Simulation summary

formula, symmetry, theory, bulk modulus K [GPa]
AuMn5, "Cmmm, No. 65", DFT-PBEsol, 142